Computed values

## hafnium zirconium tin nitride (Hf4ZrSnN8) (space group Amm2)
PET-OMAD-S (machine-learned potential) results
remark: doubtful: the cell and its end members may not have kept one structure
formation energy referenced to the Cmcm phases of Hf2ZrN4 and Hf2SnN4: -6.926 meV per atom